First-principles data

An O atom (bonded to H and C, and to Ru of the surface) of intact adsorbed iPrOH on clean Ru(0001) surface (θ = 0.99 nm⁻²) was studied in PBEsol ΔSCF on r2SCAN+rVV10 geometries (remark: not checked against measurements), where its core-level O 1s binding-energy shift (relative to O bonded to H and C in gaseous iPrOH, after adding the adsorbate-free surface's work function) equals -0.62 eV.
Within r2SCAN + T-matrix and Boltzmann transport, a Sb_{P} center in zinc-blende BP (space group No. 216) (uncharged defects, concentration 1×10^20 cm^-3) (remark: this method missed its lab check) is found to have a lattice thermal conductivity at 200 K of 225 W/(m K), a lattice thermal conductivity at 400 K of 117 W/(m K) and a lattice thermal conductivity at 600 K of 84.1 W/(m K).
A freestanding (110) thin film (t = 0.68 nm) of Ir (space group No. 225) (5-atomic-layer slab, ordered N adsorption on the top side at a coverage of 9.5 × 10¹⁴ atoms/cm²) was studied in PBEsol on rescaled r2SCAN geometries (remark: this method missed its lab check on elements' work functions), where its work function (mean of the top and bottom faces) equals 5.16 eV.
The reaction ZrCp(NMe2)3 → Zr(C5H5)(NMe2)2* + NMe2* (ZrCp(NMe2)3 = (cyclopentadienyl)tris(dimethylamido)zirconium) on OH-terminated amorphous HfO2 (6.7 OH nm⁻²) (1.19 nm² surface unit cell) was studied in ωB97M-V//r2SCAN+rVV10 (remark: r2SCAN+rVV10 missed its lab check on barriers; a lower path may exist; one patch of a glass that a learned potential made; the saddle may be that of another motion), where its transition-state energy (relative to the separated reactants) equals -0.30 eV.
A Si atom (in C2H6Si; bonded to 2 C, and to 2 O of the surface) of the adsorbed product of the step O-H* + O-SiMe2(NMe2)* → (O)2SiMe2* + HNMe2 (earlier: SiMe2(NMe2)2 binds at O-H and loses NMe2 as HNMe2) on hydroxylated α-Al2O3(0001) surface with 15.3 bridging OH groups per nm² (θ = 0.73 nm⁻²) was studied in r2SCAN on r2SCAN+rVV10 geometries (remark: the product may have lower forms), where its Bader charge of Si (ground state) equals 3.00 e, its Bader charge of Si (with the core hole, counting its charge) equals 2.52 e and its adsorbate's gain of Bader electrons with the core hole (which overstates the charge transfer) equals 0.42.
SiH3 adlayer on the Mo(111) surface (1.2 nm² surface supercell) was studied in optB88-vdW//rev-vdW-DF2, where its mean formation energy per adsorbate (0.8 per nm², against SiH4(g) and H2(g)) equals -2.37 eV, its mean formation energy per adsorbate (5.0 per nm², against SiH4(g) and H2(g)) equals -2.65 eV and its mean formation energy per adsorbate (5.8 per nm², against SiH4(g) and H2(g)) equals -2.67 eV.
Within LC-ωPBE-D3(BJ)/SMD//B3LYP-D4 with no outer waters, the aqueous conversion of [Hg(C6H5N3)(OH)(H2O)2]⁺ (distorted seesaw, singlet, ligand bound by 1 ring N, protonated at ring N) to [Hg(C6H5N3)(OH)]⁺ (linear, singlet, ligand bound by 1 ring N, protonated at ring N) (balanced by liquid water; ligand, in any protonation state: benzotriazole) (remark: not checked against measurements) is found to have a standard Gibbs energy change at 25 °C of -18.4 kJ/mol.
Within scalar-relativistic r2SCAN, a single gas-phase pair of neutral Cu and Ir atoms (most stable electronic state found) is found to have a highest occupied orbital energy (0.8 Å apart) of -4.98 eV, a highest occupied orbital energy (0.9 Å apart) of -4.87 eV, a highest occupied orbital energy (1 Å apart) of -4.75 eV, a highest occupied orbital energy (1.1 Å apart) of -4.64 eV, a highest occupied orbital energy (1.2 Å apart) of -4.55 eV and a highest occupied orbital energy (1.3 Å apart) of -4.51 eV.
The reaction O-H* + Hf(MeCp)2Me(OMe) → O-Hf(MeCp)2Me* + MeOH (Hf(MeCp)2Me(OMe) = methoxo(methyl)bis(methylcyclopentadienyl)hafnium) on amorphous Ta2O5 with 4.7 OH per nm² (1.27 nm² cell) was studied in r2SCAN+rVV10 (remark: this method missed its lab check on barriers; one patch of a glass that a learned potential made; the slab has a lower form), where its transition-state energy (relative to the separated reactants) equals -1.19 eV.
Within DD-RSH-CAM, a vanadium atom occupying a Si lattice site in α-quartz SiO2 (space group No. 154) (remark: this method missed its lab check on levels) is found to have an emission width at 300 K (hole capture at charge -1) of 0.98 eV.
Sr/Ge co-substituted wurtzite GaN with cation-site fractions of 16.7% Sr and 16.7% Ge (single-domain, fully relaxed Ga32Sr8Ge8N48 supercell, one special quasi-random structure) was studied in LDA (remark: not checked against measurements; linear only in small strains), where its elastic constant C11 equals 254 GPa, its elastic constant C12 equals 115 GPa, its elastic constant C13 equals 89 GPa, its elastic constant C33 equals 262 GPa and its elastic constant C44 equals 66 GPa.
Within r2SCAN with semicore states, an In atom (bonded to 5 O at 2.07 to 2.19 Å) in amorphous In-Ga oxide (In:Ga = 3:1) (defect-free, quenched sample 3) (remark: such values missed their lab check, which had only other elements; a learned potential made the glass) is found to have a quadrupole coupling C_Q of ¹¹⁵In of 273 MHz.
Within rev-vdW-DF2//r2SCAN+rVV10, the reaction SiH4(g) → SiH3* + H* (dissociative adsorption) at the two atoms of one dimer (bare Si and bare Si) on clean Si0.75Ge0.25(001)-2×1, strained to the lattice of Si (−1.0%) (2.36 nm² cell) (remark: r2SCAN+rVV10 missed its lab check on barriers; one random arrangement of the alloy) is found to have an activation barrier (from the adsorbed state) of 0.41 eV, a transition-state energy (relative to the separated reactants) of 0.02 eV and a reverse barrier of 1.98 eV.
Within HSE06 on r2SCAN geometries, an H atom (neighbours Ga at 1.58 Å (which has 3 O); nearest O at 2.79 and 2.94 Å) at an O vacancy holding one H (charge 0; as H on metal; the missing O was bonded to 3 Ga; nearest metals Ga at 1.9 Å, Ga at 2.0 Å, Ga at 2.4 Å, Ga at 3.4 Å and Ga at 3.6 Å) in amorphous-phase Ga2O3 (remark: a learned potential made the glass; it may ionize in a larger cell; this form is never the stable one in HSE06) is found to have a net s spin on the atom (in its PAW sphere) of -0.010 electrons.
Within transition-state theory on ωB97M-V//r2SCAN+rVV10, HfCl4 adsorbed on a full inhibitor layer of CF3COOH (bound by CF3COOH + NH2* → C2O2F3* + NH3; 3.4 per nm²) on a-Si3N4 surface bearing 4.3 NH2 groups and 4.3 NH groups per nm² (1.16 nm² surface unit cell) (remark: not checked against measurements; one patch of a glass that a learned potential made; the slab has a lower form; with estimated vibrations) is found to have a Arrhenius activation energy of molecular desorption (250 °C) of 1.23 eV, a log10 of the rate constant of molecular desorption in s⁻¹ (150 °C) of 4.1, a log10 of the rate constant of molecular desorption in s⁻¹ (250 °C) of 7.0 and a log10 of the rate constant of molecular desorption in s⁻¹ (350 °C) of 8.9.
Within ωB97X-D3(BJ), gaseous MgCl(NCO) (name: chloro(isocyanato)magnesium) is found to have a Mg-Cl distance of 2.167 Å, a Mg-N distance of 1.866 Å and a Cl-Mg-N angle of 180 degrees.
an interstitially incorporated O2 molecule in amorphous indium-gallium oxide (In:Ga molar ratio of 1:5) (adjacent to a void, where the charge 0 state is a triplet O2 molecule with no metal bound to either O) was studied in HISS (remark: a learned potential made the glass; not checked against measurements, and a related check on crystals missed; one site in one model; includes a lasting rearrangement of the glass), where its effective correlation energy U equals 0.26 eV.
Pb on Zr's site in monoclinic ZrO2 (space group P21/c) (in its lowest form at each charge) was studied in HSE06 (remark: not checked against measurements), where its relaxation volume (charge -2, Fermi level at the valence band top) equals 15.6 Å³, its relaxation volume (charge -2, Fermi level at the conduction band bottom) equals 16.7 Å³, its slope of the formation energy with tensile biaxial strain in the (001) plane (charge -2, Fermi level at the valence band top) equals -348 meV/% and its slope of the formation energy with tensile strain under uniaxial stress along [100] (charge -2, Fermi level at the valence band top) equals -155 meV/%.
the decomposition of surface-bound Rh(CH3C(O)CHC(CH2)O)(acac) to adsorbed rhodium mono(acetylacetonate) and adsorbed CH3C(O)CHC(CH2)O on the rhodium (111) surface (acac: acetylacetonate) was studied in r2SCAN+rVV10//rev-vdW-DF2 (remark: this method puts whole depositions too far uphill; the slab's lower magnetic state isn't used), where its reaction energy (each species adsorbed separately) equals 1.10 eV.
Within HSE06-D3(BJ)//r2SCAN+rVV10, dimethylbis(methylcyclopentadienyl)hafnium adsorbed on OH-terminated amorphous TiO2 (4.1 OH nm⁻²) (1.46 nm² surface unit cell) (remark: not checked against measurements; one patch of a glass that a learned potential made) is found to have a molecular adsorption energy (negative if bound) of -1.52 eV.
Within PBE0-D3(BJ) on r2SCAN+rVV10 geometries, the reaction Si-O + HBr → Si-Br + H-O of one molecule with one Si-O bond in OSG (SiCOH) with one methyl group per Si atom (modeled as Si22C22O33H66) (one representative site, d(Si–O) = 1.63 Å, ∠Si–O–Si = 130°, attacked Si bound to 3 O + 1 C, leaving O to 2 Si) (remark: the glass is a bond-switching model) is found to have a calculated gap of the cell at Γ (before the molecule comes) of 7.65 eV, a calculated gap of the cell at Γ (with the molecule beside it, before it reacts) of 7.64 eV, a calculated gap of the cell at Γ (at the transition state) of 6.90 eV and a calculated gap of the cell at Γ (in the product) of 7.64 eV.
gaseous AlH2(nBu) (name: butyldihydridoaluminium) was studied in ωB97X-D3(BJ), where its Al-H distance (center to ligand) equals 1.592 Å, its Al-C distance (center to ligand) equals 1.959 Å, its smallest C-Al-H angle equals 119 degrees, its largest C-Al-H angle equals 122 degrees and its H-Al-H angle equals 118 degrees.
Within CCSD(T)//ωB97X-D3(BJ), the gas-phase dissociative electron attachment e⁻ + AlH2(SMe) → AlH(SMe) + H⁻ (remark: not checked against measurements) is found to have a thermochemical threshold energy at 0 K of 2.85 eV.
Within r²SCAN, alpha-ZrSb2 (r²SCAN geometry, c < a < b setting) is found to have a mean Fermi velocity of 4.17 ×10⁵ m/s.
A nearest-neighbor O_{N}–H_{i} pair in sinoite (Si2N2O) (charge -1, spin 1/2, about C1 symmetry, nucleus: N with 3 Si at 1.69 to 1.82 Å, 1.82 Å from the atom with the most spin) was studied in r2SCAN on HSE06 geometries (remark: this charge is never the stable one), where its quadrupole coupling eQVzz/h of ¹⁴N equals -2.02 MHz and its net spin on the atom (in its Voronoi cell) equals 0.107 electrons.
Within PBEsol + transition-state theory with r2SCAN vibrations, RhAl (space group No. 221) (0.2 atomic percent excess aluminum) (remark: the same calculation in r2SCAN missed its lab check on diffusion in compounds; a lower path may exist) is found to have a Arrhenius activation energy at 300 °C of the net-transport (not tracer) diffusivity of Rh of 3.52 eV, a log10 of the net-transport (not tracer) diffusivity of Rh in cm²/s at 100 °C of -49.8, a log10 of the net-transport (not tracer) diffusivity of Rh in cm²/s at 300 °C of -33.2 and a log10 of the net-transport (not tracer) diffusivity of Rh in cm²/s at 400 °C of -28.6.
Within RPBE, adsorbed methanol on the bare (110) surface of tungsten (not dissociated, surface concentration 0.88E14 cm-2) (remark: the same calculation in r2SCAN+rVV10 missed its lab check) is found to have an adsorption energy (negative if bound) of -0.36 eV.
Within optB88-vdW//rev-vdW-DF2, the reaction CH3OH* → CH2OH* + H* on Si-terminated hexagonal MoSi2(10-11) (remark: the same calculation in rev-vdW-DF2 missed its lab check) is found to have an activation barrier from the adsorbed reactant of 1.48 eV and an energy of the transition state relative to the gas-phase reactant of 0.85 eV.
Within rev-vdW-DF2, a 4-layer stack of WSe2 in AbA BaB AbA BaB stacking (sites lettered from the bottom, anions in capitals) (remark: not checked against measurements) is found to have a spacing between the facing atomic planes of layers 1 and 2 (from the bottom) of 3.176 Å, a spacing between the facing atomic planes of layers 2 and 3 (from the bottom) of 3.177 Å and a spacing between the facing atomic planes of layers 3 and 4 (from the bottom) of 3.176 Å.
A Zn atom (bonded to 4 O and 1 H; to 4 O without the defect; 1.71 Å from the defect) at interstitial H (charge -1; as H on metal; nearest metals Zn at 1.7 Å, Zn at 1.7 Å, Zn at 2.6 Å, Zn at 2.6 Å and Zn at 2.7 Å) in amorphous In-Zn oxide (In:Zn = 1:3) was studied in r²SCAN (remark: such values missed their lab check; a learned potential made the glass; usually not the lowest form at this charge), where its quadrupole coupling C_Q of ⁶⁷Zn equals -20.9 MHz and its field-gradient asymmetry η equals 0.76.
an N dangling bond (backed by three Ga) near the interface of Al2SiO5 on GaN(0001) (1.1 Å into the GaN from interface 2, the N face, (000-1), of GaN against Al2SiO5, total charge 0, reaction: among the atoms of N• + H2, a step that breaks N-H and forms N-H) was studied in RPBE (remark: one path at one site in one model; a more direct path may be much lower; not checked against measurements), where its energy of the transition state relative to the neutral dangling bond alone and H2 in the gas equals 1.29 eV.
an added molybdenum atom in amorphous SiOₓ at x = 1.5 (charge +2, Fermi level at the gap centre, ⟨lowest-energy site⟩ averaged over the simulation cells) was studied in r²SCAN (remark: not checked against measurements; the glass is a bond-switching model; the glass settled further in some cells), where its solution energy (against bulk Mo) equals 6.10 eV and its solution energy (against a free Mo atom) equals 0.49 eV.